Computed values

HISS run on carbon dangling bond (three silicon neighbors) with added hydrogen near the interface between SiO2 and the (11-20) face of 4H-SiC, interface 1, 0.9 Å inside the 4H-SiC (remark: one site in one model; a lower structure may be missing; the same calculation in HSE06 missed its lab check) finished: binding energy (positive if bound) relative to a free H atom (charge 0 before and after) = 4.49 eV, binding energy (positive if bound) relative to a free H atom (Fermi level at the VBM of 4H-SiC) = 4.49 eV, binding energy (positive if bound) relative to a free H atom (Fermi level at mid-gap of 4H-SiC) = 4.49 eV, binding energy (positive if bound) relative to a free H atom (Fermi level at the CBM of 4H-SiC) = 3.15 eV
HSE06+D3(BJ) run on near-interfacial O-DB (backed by 2 Al, H added) in the amorphous Al2O3/1L-MoS2 stack, a-Al2O3 side of interface 2, d = 0.9 Å (remark: one site in one model; a lower structure may be missing; not checked against measurements) finished: binding energy (positive if bound) relative to a free H atom (Fermi level at the VBM of monolayer MoS2) = 4.84 eV, binding energy (positive if bound) relative to a free H atom (Fermi level at mid-gap of monolayer MoS2) = 3.78 eV, binding energy (positive if bound) relative to a free H atom (Fermi level at the CBM of monolayer MoS2) = 2.72 eV
HISS run on O vacancy–H complex near the amorphous Al2O3/bixbyite In2O3(001) interface, a-Al2O3 side of interface 1, d = 5.2 Å (remark: one site in one model; a nearby site is lower; a lower state of another sort isn't counted; a lower structure may be missing; the passivant doesn't stay bonded at the defect; includes a wider rearrangement of the stack; not checked against measurements) finished: binding energy (positive if bound) relative to a free H atom (charge +2 before and after) = 2.36 eV, binding energy (positive if bound) relative to a free H atom (Fermi level at the VBM of bixbyite In2O3) = 9.07 eV, binding energy (positive if bound) relative to a free H atom (Fermi level at mid-gap of bixbyite In2O3) = 7.30 eV
HSE run on Si dangling bond (backed by three Si) with added H near the interface of SiO2 on Si(001) (model 3), 0.9 Å deep in Si, measured from interface 2 (remark: one site in one model; a lower structure may be missing; this method missed its lab check) finished: binding energy (positive if bound) relative to a free H atom (charge 0 before and after) = 3.36 eV, binding energy (positive if bound) relative to a free H atom (Fermi level at the VBM of Si) = 3.36 eV, binding energy (positive if bound) relative to a free H atom (Fermi level at mid-gap of Si) = 3.36 eV, binding energy (positive if bound) relative to a free H atom (Fermi level at the CBM of Si) = 3.17 eV
r²SCAN run on O-deficient site (V_O) with added H close to the a-HfO2/a-InGa3Zn2O8 interface, a-HfO2 side of interface 1, d = 0.2 Å (remark: one site in one model; includes a wider rearrangement of the stack; a lower structure may be missing; the passivant doesn't stay bonded at the defect; its depth differs with its charge; not checked against measurements) finished: binding energy (positive if bound) relative to a free H atom (Fermi level at the VBM of amorphous InGa3Zn2O8) = 5.01 eV, binding energy (positive if bound) relative to a free H atom (Fermi level at mid-gap of amorphous InGa3Zn2O8) = 4.16 eV, binding energy (positive if bound) relative to a free H atom (Fermi level at the CBM of amorphous InGa3Zn2O8) = 3.30 eV
HSE run on an O vacancy with added H near the interface of amorphous Al2O3 on amorphous InGaZnO4, 5.1 Å into the amorphous Al2O3 from interface 2 (remark: one site in one model; not checked against measurements) finished: binding energy (positive if bound) relative to a free H atom (charge +1 before and after) = 3.56 eV
r²SCAN run on a Si dangling bond (backed by three Si) with added H near the interface of Al2O3 on Si(001), 0.9 Å into the Si from interface 1, the upper (001) face of Si against Al2O3 (remark: one site in one model; a lower structure may be missing; the same calculation in HSE06 missed its lab check) finished: binding energy (positive if bound) relative to a free H atom (charge 0 before and after) = 3.16 eV, binding energy (positive if bound) relative to a free H atom (Fermi level at the VBM of Si) = 3.16 eV, binding energy (positive if bound) relative to a free H atom (Fermi level at mid-gap of Si) = 3.16 eV, binding energy (positive if bound) relative to a free H atom (Fermi level at the CBM of Si) = 2.78 eV
HSE run on Si dangling bond (backed by two Ge and one O) with added H near the interface of HfO2/SiO2 on Si0.75Ge0.25(001) strained to Si, lower Si0.75Ge0.25 (001) face against SiO2, interface 4, 0.4 Å into Si0.75Ge0.25 (remark: one site in one model; a lower structure may be missing; this method missed its lab check) finished: binding energy (positive if bound) relative to a free H atom (charge 0 before and after) = 3.64 eV, binding energy (positive if bound) relative to a free H atom (Fermi level at the VBM of Si0.75Ge0.25) = 3.64 eV, binding energy (positive if bound) relative to a free H atom (Fermi level at mid-gap of Si0.75Ge0.25) = 3.64 eV, binding energy (positive if bound) relative to a free H atom (Fermi level at the CBM of Si0.75Ge0.25) = 3.43 eV
r²SCAN run on N dangling bond (backed by two Si) with added H near the interface of SiO2 on Si3N4 (model 2), a-Si3N4 side of interface 2, d = 0.9 Å (remark: one site in one model; a lower structure may be missing; not checked against measurements) finished: binding energy (positive if bound) relative to a free H atom (charge 0 before and after) = 4.80 eV, binding energy (positive if bound) relative to a free H atom (Fermi level at the VBM of amorphous Si3N4) = 4.80 eV, binding energy (positive if bound) relative to a free H atom (Fermi level at mid-gap of amorphous Si3N4) = 3.51 eV, binding energy (positive if bound) relative to a free H atom (Fermi level at the CBM of amorphous Si3N4) = 1.73 eV
HISS run on As dangling bond (backed by one Al, one Ga and one In) with added H near the interface of Al2O3 on As-terminated In0.5Ga0.5As(001), interface 2: In0.5Ga0.5As(001)/Al2O3, lower In0.5Ga0.5As face, As termination, 0.8 Å into In0.5Ga0.5As (remark: one site in one model; the defect moves or rebonds away from this site; a lower structure may be missing; not checked against measurements) finished: binding energy (positive if bound) relative to a free H atom (Fermi level at the VBM of In0.5Ga0.5As) = 2.04 eV, binding energy (positive if bound) relative to a free H atom (Fermi level at mid-gap of In0.5Ga0.5As) = 2.46 eV
r²SCAN run on O-deficient site (V_O) with added H close to the a-SiO2/a-InGaZnO4 interface, a-SiO2 side of interface 1, d = 5.6 Å (remark: one site in one model; the passivant doesn't stay bonded at the defect; an unsure charge correction; its depth differs with its charge; not checked against measurements) finished: binding energy (positive if bound) relative to a free H atom (Fermi level at the VBM of amorphous InGaZnO4) = 4.48 eV, binding energy (positive if bound) relative to a free H atom (Fermi level at mid-gap of amorphous InGaZnO4) = 3.73 eV
HISS run on O-deficient site (V_O) with added H close to the a-Al2O3/a-SiO2 interface, a-Al2O3 side of interface 1, d = 0.6 Å (remark: one site in one model; a lower structure may be missing; includes a wider rearrangement of the stack; not checked against measurements) finished: binding energy (positive if bound) relative to a free H atom (Fermi level at mid-gap of amorphous Al2O3) = 4.51 eV